We ran PBEsol on Cu segregated at the Σ5 (210)[001] symmetric tilt grain boundary in fcc Rh (0.81 nm² per solute atom) (remark: the same calculation in r2SCAN missed its lab check) and found that its segregation energy from a substitutional site in bulk Rh (negative if bound) (most stable site) is -0.27 eV.
We ran RPBE on interfacial Co in the Rh(111)/Si3N4(0001) coincidence interface (beta polymorph of Si3N4) (1 solute per 1.56 nm², 25:3 surface unit cell match, twist angle 30°, Si3N4 strain 2% and 2%) (remark: not checked against measurements; an idealized interface, with no sites tried inside the Si3N4) and found that its segregation energy from a substitutional site in bulk Rh (negative if bound) (most stable site) is -0.22 eV.
We ran RPBE on Ti at the coincidence interface of Rh(111) with N-terminated TiN(111) (one solute atom per 1.00 nm², matched at 16:13 surface cells, rotated by 13.9°, TiN strained by -0.4% and -0.4%) (remark: not checked against measurements; an idealized interface, with no sites tried inside the TiN) and found that its segregation energy from a substitutional site in bulk Rh (negative if bound) (most stable site) is -1.20 eV.